First-principles data

Calculations on the (001) surface of HfTiO4 (P21) (15.1 Å film) with PBEsol yield an ionisation energy of 4.43 eV.

With HSE06, we obtain for the potassium trichlorocadmate(010) surface (Pnma, #62) (slab thickness = 4.1 Å) an ionisation energy of 8.52 eV.

With PBE, we obtain for the (001) surface of PdAs2 (Pa-3) (6.1 Å film) an ionisation energy of 4.84 eV.

With PBE, we obtain for the indium orthovanadate-V(010) surface (slab thickness = 11.5 Å) an ionisation energy of 6.92 eV.

Calculations on the InAlP2(010) surface (Pmc21, #26) (slab thickness = 20.8 Å) with PBEsol yield an ionisation energy of 5.34 eV.

Calculations on the scandium sesquioxide(0001) surface (R-3c, #167) (slab thickness = 7.1 Å) with LDA yield an ionisation energy of 8.67 eV.

Calculations on a 2D form of indium(II) sulfide (P63/mmc, #194) (layer count 1) with PBE0@PBE yield an ionisation energy of 7.23 eV.

With PBE, we obtain for the zinc-blende hafnium(IV) carbide(110) surface (slab thickness = 7.1 Å) an ionisation energy of 3.33 eV.

With PBE, we obtain for the zinc-blende aluminum monophosphide(110) surface (slab thickness = 11.6 Å) an ionisation energy of 5.77 eV.

When CsCl (Pm-3m) is measured, the ionisation energy is 7.71 eV (photoelectric threshold). Calculations on the rock-salt caesium chloride(001) surface (slab thickness = 10.3 Å) with PBE+D3(BJ) yield an ionisation energy of 5.66 eV.

With LDA, we obtain for a slab model of the (001) surface of yttrium(III) nitride (thickness: approx. 15 Å) an ionisation energy of 3.55 eV.

With PBEsol, we obtain for a slab model of the (110) surface of cadmium monosulfide (thickness: approx. 10 Å) an ionisation energy of 5.95 eV.

With optB86b-vdW, we obtain for a 2D form of Bi2OS2 (P4/nmm, #129) (2L) an ionisation energy of 5.18 eV.

Calculations on the Ga2Al3Sb5(100) surface (Imm2, #44) (slab thickness = 6.5 Å) with SCAN yield an ionisation energy of 4.97 eV.

Calculations on the ZrSiC2(11-20) surface (P3m1, #156) (slab thickness = 8.2 Å) with r²SCAN (remark: doubtful: the cells may differ in a second way, such as a distortion that only some of them made, so their differences needn't come from the stated change) yield an ionisation energy of 3.56 eV.

Calculations on the ScGaN2(10-10) surface (R-3m, #166) (slab thickness = 3.6 Å) with optB88-vdW yield an ionisation energy of 4.66 eV.

Calculations on the Al2NP(11-20) surface (R3m, #160) (slab thickness = 6.9 Å) with PW91 yield an ionisation energy of 5.19 eV.

Calculations on a 2D form of Ga2TeSe (R3m, #160) (3L) with HSE06@PBE (remark: doubtful) yield an ionisation energy of 4.80 eV.

With HSE06@PBE, we obtain for a sheet of Ga8Se7S (Cm) (2 layers) (remark: doubtful) an ionisation energy of 5.84 eV.

Calculations on the (100) surface of SrLaGaO4 (I4mm) (3.8 Å film) with PBE yield an ionisation energy of 4.37 eV.

With r²SCAN, we obtain for the elemental silicon(110) surface (H-passivated thin film, t = 17.4 Å) an ionisation energy of 4.80 eV.

Calculations on the (100) surface of BiTaTe4 (Pmn21) (7.8 Å film) with PBEsol yield an ionisation energy of 4.83 eV.

Calculations on a slab model of the (11-20) surface of KO3Br (approx. thickness 12 Å, Se instead of the outermost O) with PBEsol+D3 yield an ionisation energy of 5.67 eV.

Calculations on the NaLiS2(010) surface (C2/m, #12) (slab thickness = 11.4 Å) with PBEsol yield an ionisation energy of 4.74 eV.